formula & symmetry & method & result \\
\hline
Y4GaTe2Se & P2/m & r2SCAN+rVV10 & average atomic basin volume of yttrium from Bader analysis 16.9 Å³; average atomic basin volume of gallium from Bader analysis 35.1 Å³; average atomic basin volume of tellurium from Bader analysis 40.2 Å³; average atomic basin volume of selenium from Bader analysis 32.9 Å³ \\
GaMo$_{3}$Te$_{3}$ & P6$_{3}$/m, No. 176 & r2SCAN+rVV10 & abs. cross section per particle volume (small sphere in water, 400–700 nm) 7.0 μm²/μm³; abs. cross section per particle volume (small sphere in water, 700–1350 nm) 1.3 μm²/μm³ \\